Simulation summary

Compound, Space group, Functional, Remark, Result
AsAuRb2, "Cmcm, No. 63", r2SCAN+rVV10, -, NN Au–As separation 2.50 Å; NN Rb–As separation 3.49 Å
FrAuSe2, P4/mbm, r2SCAN+rVV10, -, mean Fr Bader volume 38.7 Å3; mean Au Bader volume 26.4 Å3; mean Se Bader volume 33.2 Å3
As3Bi4S, "Pm, No. 6", r2SCAN+rVV10, -, Im ε_inter at ħω = 3 eV 13; Im ε_inter at ħω = 5 eV 3.0
C12H11NO2S, "P-1, No. 2", r2SCAN+rVV10, -, average volume per atom 10.3 Å³ per atom
AuPd2Te4, "C2/m, No. 12", r2SCAN+rVV10, -, enthalpy of formation -0.20 eV/atom
InLuRh, "Pnma, No. 62", r2SCAN, -, NN Rh–In separation 2.70 Å; NN Lu–Rh separation 2.88 Å
As2SbZr5, "I4/mcm, No. 140", r2SCAN, -, B0 132 GPa
Mg2Ag3Ga4, C2/m, r2SCAN, -, bare Drude plasma energy 6.72 eV; lowest of the three principal unscreened plasma energies 5.77 eV; energy of the lowest-lying plasmon 12.62 eV; plasmonic figure of merit −ε′/ε″ at 633 nm 1.2; αs (opaque sample) 20 %; visible transmittance T_vis at a film thickness of 10 nm 18 %
Ba2CdS2I2, I4/mmm, r2SCAN+rVV10 shifted to the HSE06 gap, -, refractive index perpendicular to the c axis at 589 nm 2.33; refractive index along the c axis at 589 nm 2.26
Ge4IrPt3Y2, "P-4m2, No. 115", r2SCAN, -, mean Y Bader volume 15.2 Å3; mean Ir Bader volume 20.9 Å3; mean Pt Bader volume 22.9 Å3; mean Ge Bader volume 15.2 Å3
C9H10NO12Pr, "P-1, No. 2", r2SCAN+rVV10, -, NN H–O separation 0.97 Å; NN H–C separation 1.08 Å; NN C–O separation 1.23 Å; NN N–C separation 1.33 Å; C–C nearest-neighbor distance 1.39 Å; NN Pr–O separation 2.46 Å
Sc3Hf5, Pmm2, r2SCAN, -, Hf–Hf nearest-neighbor distance 3.12 Å; NN Sc–Hf separation 3.14 Å; Sc–Sc nearest-neighbor distance 3.17 Å
La3Au9In2, Immm, r2SCAN, -, ε1 at 633 nm -9.5; imaginary permittivity ε″ at 633 nm 15
CaLa2Se4, "I-42d, No. 122", r2SCAN+rVV10, -, K/μ 1.85; vl 4.30 km s⁻¹; shear wave velocity 2.41 km s⁻¹; average elastic wave velocity vm 2.68 km s⁻¹; Debye temperature TD 269 K; lower limit of lattice thermal conductivity 0.58 W/m·K
BiCuPd14, "Amm2, No. 38", r2SCAN, -, total magnetic moment per atom 0.16 μB per atom
Cd3Dy, "Cmcm, No. 63", r2SCAN, -, Im ε_inter at ħω = 0.5 eV 62; Im ε_inter at ħω = 0.75 eV 46; Im ε_inter at ħω = 1 eV 32; Im ε_inter at ħω = 1.25 eV 30; Im ε_inter at ħω = 1.5 eV 23; Im ε_inter at ħω = 2 eV 15
ZrW14Mo, Cmmm, r2SCAN, -, W–W nearest-neighbor distance 2.71 Å; NN W–Mo separation 2.76 Å; NN Zr–W separation 2.76 Å
Ca8GaIr2, "C2/m, No. 12", r2SCAN, -, orbital-resolved DOS at EF for Ca 3d (eV⁻¹ per Ca atom) 0.55; orbital-resolved DOS at EF for Ir 5d (eV⁻¹ per Ir atom) 0.24; orbital-resolved DOS at EF for Ga 4s (eV⁻¹ per Ga atom) 0.023; orbital-resolved DOS at EF for Ga 4p (eV⁻¹ per Ga atom) 1.64
RbTlHfS3, P21/m, r2SCAN+rVV10, -, electron effective mass 0.93 m_e
SrGe(AsO4)2, C2/m, r2SCAN, -, shear modulus G 50.9 GPa; E-modulus 124 GPa; Poisson's ratio ν 0.22; mass density 4.62 g/cm^3; inverse volume compressibility 64.5 GPa; universal elastic anisotropy index 0.89
Ge4La2Pd3Rh, "P-4m2, No. 115", r2SCAN, "metallic, and in good metals electrons carry most of the heat", K/μ 3.84; vl 4.38 km s⁻¹; shear wave velocity 1.93 km s⁻¹; average elastic wave velocity vm 2.17 km s⁻¹; Debye temperature TD 241 K; lower limit of lattice thermal conductivity 0.64 W/m·K
C4Cl2Cs2N4Pt, "C2/c, No. 15", HSE06, -, calculated E_gap 4.17 eV
Ac3Mg2TaO9, P-3m1, r2SCAN, -, formation energy relative to the convex hull 0.0 meV atom⁻¹; atomization energy per atom 6.60 eV/atom; mass density 8.94 g/cm^3; energy of formation including the spin-orbit interaction -3.426 eV/atom
BaAu2Si, I-42d, HSE06, -, calculated E_gap 0.00 eV